[r²SCAN+rVV10] pristine W(110), (tert-butylimido)tris(dimethylamido)tantalum adsorbed on a full inhibitor layer of aniline (bound by aniline → C6H6N* + ½ H2; 2.0 per nm²), 1.48 nm² periodic slab model: d_min(H_molecule–W_surface) = 2.59 Å, vertical position of the precursor's Ta atom relative to the topmost non-hydrogen atom of the unperturbed layer, positive above = 3.5 Å, Q_Bader(adsorbate) = -0.04 e